{"formula": "LiCdAlTe3", "sg": "C222", "xc": "r2SCAN+rVV10", "shear modulus G [GPa]": 14, "tensile modulus [GPa]": 38}
{"formula": "monoclinic Ru₈ZnGa₂₃", "sg": "C2/m, #12", "xc": "r²SCAN", "shear modulus G [GPa]": 61, "tensile modulus [GPa]": 156}
{"formula": "Bi3Te2Se", "sg": "P-3m1", "xc": "r2SCAN+D4", "shear modulus G [GPa]": 17, "tensile modulus [GPa]": 43}
{"formula": "triclinic Ni₃Al₂", "sg": "P1̄, #2", "xc": "r²SCAN", "shear modulus G [GPa]": 54, "tensile modulus [GPa]": 148}
{"formula": "tetragonal Ti₈GaC₄", "sg": "I4/m, #87", "xc": "r²SCAN", "shear modulus G [GPa]": 72, "tensile modulus [GPa]": 186}
{"formula": "Ir7Si17", "sg": "Fm-3m", "xc": "r²SCAN", "shear modulus G [GPa]": 34, "tensile modulus [GPa]": 97}
{"formula": "hexagonal Zn₂Ti₃O₈", "sg": "P6₃mc, #186", "xc": "r²SCAN", "shear modulus G [GPa]": 56, "tensile modulus [GPa]": 151}
{"formula": "tetragonal KTi₈Al₂Bi₂N₃", "sg": "P4/mmm, #123", "xc": "r²SCAN", "shear modulus G [GPa]": 38, "tensile modulus [GPa]": 96}
{"formula": "cubic SrLaBiTe", "sg": "F4̄3m, #216", "xc": "r2SCAN+rVV10", "shear modulus G [GPa]": 26, "tensile modulus [GPa]": 64}
{"formula": "orthorhombic Bi₃Ni₂CoO₈", "sg": "Pmc2₁, #26", "xc": "r2SCAN+U", "shear modulus G [GPa]": 41, "tensile modulus [GPa]": 107}
{"formula": "triclinic GdFe₁₅InSi₁₅O₄₈", "sg": "P1, #1", "xc": "r2SCAN+U", "shear modulus G [GPa]": 44, "tensile modulus [GPa]": 114}
{"formula": "monoclinic ErTmAu₂", "sg": "P2₁/m, #11", "xc": "r²SCAN", "shear modulus G [GPa]": 27, "tensile modulus [GPa]": 73}
{"formula": "orthorhombic Sc₃Ge₂Sb", "sg": "Pmmn, #59", "xc": "r2SCAN+rVV10", "shear modulus G [GPa]": 50, "tensile modulus [GPa]": 125}
{"formula": "tetragonal KBa₄O₄", "sg": "I4/m, #87", "xc": "r²SCAN", "shear modulus G [GPa]": 23, "tensile modulus [GPa]": 60}
{"formula": "monoclinic Cu₃AsSeS₃", "sg": "Cm, #8", "xc": "r²SCAN", "shear modulus G [GPa]": 33, "tensile modulus [GPa]": 87}
{"formula": "trigonal CaZrSb₂", "sg": "P3̄m1, #164", "xc": "r²SCAN", "shear modulus G [GPa]": 34, "tensile modulus [GPa]": 85}
{"formula": "trigonal Sr₉Sn₃O₂", "sg": "P3̄m1, #164", "xc": "r²SCAN", "shear modulus G [GPa]": 32, "tensile modulus [GPa]": 76}
{"formula": "CsHf12Sb4Te4", "sg": "Cmmm", "xc": "r2SCAN+rVV10", "shear modulus G [GPa]": 31, "tensile modulus [GPa]": 77}
{"formula": "Y2ON", "sg": "I41/amd", "xc": "r2SCAN+rVV10", "shear modulus G [GPa]": 118, "tensile modulus [GPa]": 287}
{"formula": "orthorhombic GdTeBr", "sg": "Pnma, #62", "xc": "r2SCAN+rVV10", "shear modulus G [GPa]": 18, "tensile modulus [GPa]": 47}
{"formula": "orthorhombic RbLa₂InO₅", "sg": "Pnma, #62", "xc": "r²SCAN", "shear modulus G [GPa]": 42, "tensile modulus [GPa]": 112}
{"formula": "hexagonal CoMn₃MoN₅", "sg": "P6₃mc, #186", "xc": "r²SCAN", "shear modulus G [GPa]": 108, "tensile modulus [GPa]": 284}
{"formula": "cubic Mn₂CoNi", "sg": "Fm3̄m, #225", "xc": "r²SCAN", "shear modulus G [GPa]": 109, "tensile modulus [GPa]": 274}
{"formula": "hexagonal TiBeSi", "sg": "P6₃/mmc, #194", "xc": "r²SCAN", "shear modulus G [GPa]": 110, "tensile modulus [GPa]": 263}
{"formula": "hexagonal manganese monogermanide", "sg": "P6₃/mmc, #194", "xc": "r²SCAN", "shear modulus G [GPa]": 43, "tensile modulus [GPa]": 111}
{"formula": "Ba2SiS4", "sg": "Pnma", "xc": "r2SCAN+rVV10", "shear modulus G [GPa]": 19, "tensile modulus [GPa]": 49}
{"formula": "rhombohedral Ca₇AgGe₇(PF₆)F₄₂", "sg": "R3, #146", "xc": "r²SCAN", "shear modulus G [GPa]": 16, "tensile modulus [GPa]": 34}
{"formula": "B5AsP4", "sg": "C2221", "xc": "r2SCAN+rVV10", "shear modulus G [GPa]": 166, "tensile modulus [GPa]": 374}
{"formula": "MgZnGe2AsP3", "sg": "P1", "xc": "r2SCAN+rVV10", "shear modulus G [GPa]": 41, "tensile modulus [GPa]": 103}
{"formula": "Ru2TiAl", "sg": "P4/mmm", "xc": "r²SCAN", "shear modulus G [GPa]": 107, "tensile modulus [GPa]": 278}
{"formula": "tetragonal ZrTa₈Ni₁₈", "sg": "I4/mmm, #139", "xc": "r²SCAN", "shear modulus G [GPa]": 84, "tensile modulus [GPa]": 225}
{"formula": "trigonal GeSi₃", "sg": "P3̄m1, #164", "xc": "r2SCAN+rVV10", "shear modulus G [GPa]": 64, "tensile modulus [GPa]": 157}